First-principles data

compound  symmetry  theory  volume [Å³ per atom]
NiReF6  R-3  r²SCAN+U  12.5
Ba2SF2  P-3m1, trigonal  DFT-HSE06  25.0